When a Ca atom occupying a Ga lattice site in beta-Ga2O3 [C2/m] (charge +1, spin 1, on the Ga site with 6 O at a mean 2.00 Å, about C1 symmetry, nucleus: Ga with 4 O at 1.81 to 1.91 Å, 1.91 Å from the atom with the most spin) is calculated with HSE06 (remark: the isotropic part lacks core polarization), the principal ⁶⁹Ga hyperfine value (smallest in size) is -34.7 MHz, the principal ⁶⁹Ga hyperfine value (middle in size) is -37.0 MHz and the principal ⁶⁹Ga hyperfine value (largest in size) is -38.1 MHz. We ran HSE06 on a Fe atom occupying a Ga lattice site adjacent to a Ge atom occupying a Ga lattice site in wurtzite GaN [P63mc] (charge 0, spin 2, about C1 symmetry, nucleus: Ga with 4 N at 1.92 to 1.96 Å, 3.15 Å from the atom with the most spin, the lower in isotropic coupling's size of 2 such) (remark: the isotropic part lacks core polarization) and found that its principal ⁶⁹Ga hyperfine value (smallest in size) is 8.49 MHz, its principal ⁶⁹Ga hyperfine value (middle in size) is 9.46 MHz and its principal ⁶⁹Ga hyperfine value (largest in size) is 11.1 MHz.